DFT results

- monoclinic HfO2 [P2_1/c], F_i-F_i, charge state -2: r2SCAN meta-GGA (remark: such values missed their lab check) initial-state chemical shift of the O 1s binding energy with respect to the defect-free host, averaged over 2 atoms located 1.3 Å from the center of the defect -0.58 eV, initial-state chemical shift of the O 1s binding energy with respect to the defect-free host, averaged over 2 atoms located 3.4 Å from the center of the defect -0.53 eV, initial-state chemical shift of the O 1s binding energy with respect to the defect-free host, averaged over 2 atoms located 5.1 Å from the center of the defect -0.52 eV, initial-state chemical shift of the O 1s binding energy with respect to the defect-free host, averaged over 2 atoms located 5.3 Å from the center of the defect -0.69 eV
- sapphire (Al2O3), C_O, charge state +2: r2SCAN meta-GGA (remark: such values missed their lab check) initial-state O 1s BE shift vs. pristine bulk (one atom, 4.6 Å from defect center) 1.04 eV
- bixbyite In2O3 [Ia-3], Al on In's site next to C on O's site, charge +2, on the In site with 6 O at 2.13 to 2.23 Å: r2SCAN meta-GGA (remark: such values missed their lab check) initial-state O 1s BE shift vs. pristine bulk (one atom at 2.1 Å from the defect center, lower-valued of 2 distinct environments there) 1.30 eV, O 1s BE(defective) − BE(pristine), initial state only, single atom, higher-valued of 2 kinds of site at 2.1 Å from the defect centre 1.38 eV, initial-state O 1s BE shift vs. pristine bulk (one atom, 2.2 Å from defect center) 2.59 eV, initial-state O 1s BE shift vs. pristine bulk (one atom, 2.3 Å from defect center) 2.56 eV, initial-state O 1s BE shift vs. pristine bulk (one atom, 2.8 Å from defect center) 0.92 eV, initial-state O 1s BE shift vs. pristine bulk (one atom at 3.5 Å from the defect center, lower-valued of 2 distinct environments there) 0.74 eV
- GaInO4Zn [P2/m], Al_Zn-F_i, ordered rows of gallium and zinc, defect charge 0: r2SCAN meta-GGA (remark: such values missed their lab check) initial-state O 1s core-level shift (ΔBE) from pristine bulk for one atom in the shell 3.2 Å from the defect center, ranked 2nd of the shell's 3 site classes by decreasing value 0.19 eV, initial-state O 1s ΔBE referenced to the defect-free host (1 atom, distance to defect center 3.2 Å, algebraic maximum over 3 nonequivalent sites at that distance) 0.30 eV, initial-state O 1s BE shift vs. pristine bulk (one atom, 3.3 Å from defect center) 0.08 eV, initial-state O 1s BE shift vs. pristine bulk (one atom, 3.4 Å from defect center) 0.19 eV, initial-state O 1s BE shift vs. pristine bulk (one atom, 4.2 Å from defect center) -0.59 eV, initial-state O 1s BE shift vs. pristine bulk (one atom, 5.4 Å from defect center) -0.34 eV
- HfZrO4 [Pc], Pt on Hf's site, polar orthorhombic phase, Hf and Zr in alternate (001) planes, charge 0: r2SCAN meta-GGA (remark: such values missed their lab check) initial-state O 1s BE shift vs. pristine bulk (one atom, 3.3 Å from defect center) 0.03 eV, initial-state O 1s BE shift vs. pristine bulk (one atom, 3.7 Å from defect center) 0.05 eV
- quartz (O2Si) [P3_221], F_O-Ge_Si, charge state +1: r2SCAN meta-GGA (remark: such values missed their lab check) initial-state O 1s core-level binding energy shift relative to the pristine crystal, averaged over 2 atoms at 2.1 Å from the defect center (lower value of 2 inequivalent site types at that distance) 1.83 eV, O 1s BE(defective) − BE(pristine), initial state only, single atom, higher-valued of 2 kinds of site at 2.1 Å from the defect centre 1.91 eV, initial-state Si 2p BE shift vs. pristine bulk (one atom, 2.5 Å from defect center) 1.90 eV, initial-state O 1s BE shift vs. pristine bulk (one atom, 3.0 Å from defect center) 1.35 eV, initial-state Si 2p BE shift vs. pristine bulk (one atom, 3.3 Å from defect center) 0.95 eV, initial-state O 1s BE shift vs. pristine bulk (one atom, 3.3 Å from defect center) 1.32 eV
- beta-Ga2O3 [C2/m], C_O-N_O, defect charge +3, O site with CN = 3, host d(O–Ga) = 1.84–1.94 Å: r2SCAN meta-GGA (remark: such values missed their lab check) initial-state O 1s BE shift vs. pristine bulk (one atom, 1.7 Å from defect center) 2.93 eV, initial-state O 1s BE shift vs. pristine bulk (one atom, 2.8 Å from defect center) 0.73 eV, initial-state O 1s BE shift vs. pristine bulk (one atom, 3.1 Å from defect center) 0.89 eV, initial-state O 1s BE shift vs. pristine bulk (one atom, 3.4 Å from defect center) 1.01 eV, initial-state O 1s BE shift vs. pristine bulk (one atom, 3.5 Å from defect center) 1.34 eV, initial-state O 1s BE shift vs. pristine bulk (one atom, 3.6 Å from defect center) 1.57 eV
- monoclinic O2Zr [P2_1/c], C_O-Si_Zr, defect charge +2, O site with CN = 3, host d(O–Zr) = 2.05–2.16 Å: r2SCAN meta-GGA (remark: such values missed their lab check) initial-state O 1s BE shift vs. pristine bulk (one atom, 1.9 Å from defect center) 1.49 eV, initial-state O 1s BE shift vs. pristine bulk (one atom, 2.0 Å from defect center) 1.06 eV, initial-state O 1s BE shift vs. pristine bulk (one atom, 2.3 Å from defect center) 0.59 eV, initial-state O 1s BE shift vs. pristine bulk (one atom, 2.4 Å from defect center) 0.67 eV, initial-state O 1s BE shift vs. pristine bulk (one atom, 2.7 Å from defect center) 0.63 eV, initial-state O 1s BE shift vs. pristine bulk (one atom, 2.8 Å from defect center) 0.64 eV